| Formula | Space group | Case | Functional | Remark | Result |
|---|---|---|---|---|---|
| TiTa2O6 | P4_2/mnm, #136 | temperature: 300 | r²SCAN+U | without scattering by spins | r2SCAN+U Boltzmann-transport lattice thermal conductivity κl along the highest-κ direction at room temperature 8.85 W m-1 K-1; r2SCAN+U BTE mean phonon thermal conductivity at room temperature neglecting phonon-isotope scattering 8.18 W m-1 K-1; BTE-calculated LTC along the a axis at room temperature using r2SCAN+U 8.85 W m-1 K-1; κ_lat,b (300 K, BTE, r²SCAN+U) 8.85 W m-1 K-1; phonon thermal conductivity in the c direction at room temperature from the BTE with r2SCAN+U force constants 6.77 W m-1 K-1 |
| NiPdO2 | Pmmm, #47 | temperature: 300 | r²SCAN+U | without scattering by electrons | r2SCAN+U Boltzmann-transport lattice thermal conductivity κl along the highest-κ direction at room temperature 114.06 W m-1 K-1; r2SCAN+U BTE mean phonon thermal conductivity at room temperature neglecting phonon-isotope scattering 109.41 W m-1 K-1; BTE-calculated LTC along the a axis at room temperature using r2SCAN+U 114.06 W m-1 K-1; κ_lat,b (300 K, BTE, r²SCAN+U) 88.68 W m-1 K-1; phonon thermal conductivity in the c direction at room temperature from the BTE with r2SCAN+U force constants 85.46 W m-1 K-1 |
| Mn3Ta2O8 | C2/c | temperature: 300 | r²SCAN+U | without scattering by spins | r2SCAN+U Boltzmann-transport lattice thermal conductivity κl along the highest-κ direction at room temperature 4.05 W m-1 K-1; r2SCAN+U BTE mean phonon thermal conductivity at room temperature neglecting phonon-isotope scattering 3.11 W m-1 K-1; BTE-calculated LTC along the a axis at room temperature using r2SCAN+U 2.54 W m-1 K-1; κ_lat,b (300 K, BTE, r²SCAN+U) 2.74 W m-1 K-1; phonon thermal conductivity in the c direction at room temperature from the BTE with r2SCAN+U force constants 4.05 W m-1 K-1 |
| Ge2VO6 | P4_2/mnm, #136 | temperature: 300 | r²SCAN+U | without scattering by spins | r2SCAN+U Boltzmann-transport lattice thermal conductivity κl along the highest-κ direction at room temperature 33.55 W m-1 K-1; r2SCAN+U BTE mean phonon thermal conductivity at room temperature neglecting phonon-isotope scattering 27.90 W m-1 K-1; BTE-calculated LTC along the a axis at room temperature using r2SCAN+U 23.83 W m-1 K-1; κ_lat,b (300 K, BTE, r²SCAN+U) 23.83 W m-1 K-1; phonon thermal conductivity in the c direction at room temperature from the BTE with r2SCAN+U force constants 33.55 W m-1 K-1 |
| CsCuO | P21/c | temperature: 300 | r²SCAN+U | - | r2SCAN+U Boltzmann-transport lattice thermal conductivity κl along the highest-κ direction at room temperature 0.65 W m-1 K-1; r2SCAN+U BTE mean phonon thermal conductivity at room temperature neglecting phonon-isotope scattering 0.46 W m-1 K-1; Γ_4ph/Γ_total of heat-carrying phonons at room temperature (r2SCAN+U, BTE) 23.0 %; MFP above which phonons contribute half of κL at room temperature from the Boltzmann transport equation with r²SCAN+U 3.2 nm; BTE-calculated LTC along the a axis at room temperature using r2SCAN+U 0.39 W m-1 K-1; κ_lat,b (300 K, BTE, r²SCAN+U) 0.65 W m-1 K-1 |
| CrPO4 (chromium phosphate) | Cmmm, #65 | temperature: 300, grain: 20 | r²SCAN+U | without scattering by spins | r2SCAN+U Boltzmann-transport lattice thermal conductivity κl along the highest-κ direction at room temperature 61.55 W m-1 K-1; r2SCAN+U BTE mean phonon thermal conductivity at room temperature neglecting phonon-isotope scattering 50.85 W m-1 K-1; BTE-calculated LTC along the a axis at room temperature using r2SCAN+U 28.99 W m-1 K-1; κ_lat,b (300 K, BTE, r²SCAN+U) 60.65 W m-1 K-1; phonon thermal conductivity in the c direction at room temperature from the BTE with r2SCAN+U force constants 61.55 W m-1 K-1 |
| Mg3NiO4 | Pm-3m, #221 | temperature: 300, grain: 20 | r²SCAN+U | without scattering by spins | r2SCAN+U Boltzmann-transport lattice thermal conductivity κl along the highest-κ direction at room temperature 39.09 W m-1 K-1; r2SCAN+U BTE mean phonon thermal conductivity at room temperature neglecting phonon-isotope scattering 41.27 W m-1 K-1; BTE-calculated LTC along the a axis at room temperature using r2SCAN+U 39.09 W m-1 K-1; κ_lat,b (300 K, BTE, r²SCAN+U) 39.09 W m-1 K-1; phonon thermal conductivity in the c direction at room temperature from the BTE with r2SCAN+U force constants 39.09 W m-1 K-1 |
| Ni17O24 | P2/m | temperature: 300 | r²SCAN+U | without scattering by spins | r2SCAN+U Boltzmann-transport lattice thermal conductivity κl along the highest-κ direction at room temperature 31.78 W m-1 K-1; r2SCAN+U BTE mean phonon thermal conductivity at room temperature neglecting phonon-isotope scattering 18.12 W m-1 K-1; BTE-calculated LTC along the a axis at room temperature using r2SCAN+U 11.09 W m-1 K-1; κ_lat,b (300 K, BTE, r²SCAN+U) 31.78 W m-1 K-1; phonon thermal conductivity in the c direction at room temperature from the BTE with r2SCAN+U force constants 9.08 W m-1 K-1 |
| NiCr2O7 (nickel dichromate) | P-1, #2 | temperature: 300 | r²SCAN+U | without scattering by spins | r2SCAN+U Boltzmann-transport lattice thermal conductivity κl along the highest-κ direction at room temperature 1.99 W m-1 K-1; r2SCAN+U BTE mean phonon thermal conductivity at room temperature neglecting phonon-isotope scattering 1.76 W m-1 K-1; BTE-calculated LTC along the a axis at room temperature using r2SCAN+U 1.82 W m-1 K-1; κ_lat,b (300 K, BTE, r²SCAN+U) 1.88 W m-1 K-1; phonon thermal conductivity in the c direction at room temperature from the BTE with r2SCAN+U force constants 1.64 W m-1 K-1 |
| TaV2O6(PO4) | P4/n, #85 | temperature: 300 | r²SCAN+U | - | r2SCAN+U Boltzmann-transport lattice thermal conductivity κl along the highest-κ direction at room temperature 6.11 W m-1 K-1; r2SCAN+U BTE mean phonon thermal conductivity at room temperature neglecting phonon-isotope scattering 4.66 W m-1 K-1; Γ_4ph/Γ_total of heat-carrying phonons at room temperature (r2SCAN+U, BTE) 11.0 %; MFP above which phonons contribute half of κL at room temperature from the Boltzmann transport equation with r²SCAN+U 26.7 nm; BTE-calculated LTC along the a axis at room temperature using r2SCAN+U 6.11 W m-1 K-1; κ_lat,b (300 K, BTE, r²SCAN+U) 6.11 W m-1 K-1 |
| Co3Mn7O11 | P2_1, #4 | temperature: 300 | r²SCAN+U | without scattering by spins | r2SCAN+U Boltzmann-transport lattice thermal conductivity κl along the highest-κ direction at room temperature 4.21 W m-1 K-1; r2SCAN+U BTE mean phonon thermal conductivity at room temperature neglecting phonon-isotope scattering 3.26 W m-1 K-1; BTE-calculated LTC along the a axis at room temperature using r2SCAN+U 2.81 W m-1 K-1; κ_lat,b (300 K, BTE, r²SCAN+U) 4.21 W m-1 K-1; phonon thermal conductivity in the c direction at room temperature from the BTE with r2SCAN+U force constants 2.77 W m-1 K-1 |
| Hf3V4O16 | I-42d, #122 | temperature: 300 | r²SCAN+U | - | r2SCAN+U Boltzmann-transport lattice thermal conductivity κl along the highest-κ direction at room temperature 1.80 W m-1 K-1; r2SCAN+U BTE mean phonon thermal conductivity at room temperature neglecting phonon-isotope scattering 1.73 W m-1 K-1; Γ_4ph/Γ_total of heat-carrying phonons at room temperature (r2SCAN+U, BTE) 9.6 %; MFP above which phonons contribute half of κL at room temperature from the Boltzmann transport equation with r²SCAN+U 13.1 nm; BTE-calculated LTC along the a axis at room temperature using r2SCAN+U 1.69 W m-1 K-1; κ_lat,b (300 K, BTE, r²SCAN+U) 1.69 W m-1 K-1 |
| Mg3VO4 | Cmmm, #65 | temperature: 300, grain: 20 | r²SCAN+U | without scattering by spins | r2SCAN+U Boltzmann-transport lattice thermal conductivity κl along the highest-κ direction at room temperature 34.78 W m-1 K-1; r2SCAN+U BTE mean phonon thermal conductivity at room temperature neglecting phonon-isotope scattering 32.85 W m-1 K-1; BTE-calculated LTC along the a axis at room temperature using r2SCAN+U 27.56 W m-1 K-1; κ_lat,b (300 K, BTE, r²SCAN+U) 30.75 W m-1 K-1; phonon thermal conductivity in the c direction at room temperature from the BTE with r2SCAN+U force constants 34.78 W m-1 K-1 |
| Na4NiO3 | Cc, #9 | temperature: 300 | r²SCAN+U | without scattering by spins | r2SCAN+U Boltzmann-transport lattice thermal conductivity κl along the highest-κ direction at room temperature 1.48 W m-1 K-1; r2SCAN+U BTE mean phonon thermal conductivity at room temperature neglecting phonon-isotope scattering 1.39 W m-1 K-1; BTE-calculated LTC along the a axis at room temperature using r2SCAN+U 1.24 W m-1 K-1; κ_lat,b (300 K, BTE, r²SCAN+U) 1.44 W m-1 K-1; phonon thermal conductivity in the c direction at room temperature from the BTE with r2SCAN+U force constants 1.42 W m-1 K-1 |
| BiMnTiO5 | Pbam, #55 | temperature: 300 | r²SCAN+U | without scattering by spins | r2SCAN+U Boltzmann-transport lattice thermal conductivity κl along the highest-κ direction at room temperature 3.17 W m-1 K-1; r2SCAN+U BTE mean phonon thermal conductivity at room temperature neglecting phonon-isotope scattering 2.72 W m-1 K-1; BTE-calculated LTC along the a axis at room temperature using r2SCAN+U 2.29 W m-1 K-1; κ_lat,b (300 K, BTE, r²SCAN+U) 2.68 W m-1 K-1; phonon thermal conductivity in the c direction at room temperature from the BTE with r2SCAN+U force constants 3.17 W m-1 K-1 |
| HgNiO2 | R-3m | temperature: 300 | r²SCAN+U | without scattering by spins | r2SCAN+U Boltzmann-transport lattice thermal conductivity κl along the highest-κ direction at room temperature 29.59 W m-1 K-1; r2SCAN+U BTE mean phonon thermal conductivity at room temperature neglecting phonon-isotope scattering 21.88 W m-1 K-1; BTE-calculated LTC along the a axis at room temperature using r2SCAN+U 17.25 W m-1 K-1; κ_lat,b (300 K, BTE, r²SCAN+U) 17.25 W m-1 K-1; phonon thermal conductivity in the c direction at room temperature from the BTE with r2SCAN+U force constants 29.59 W m-1 K-1 |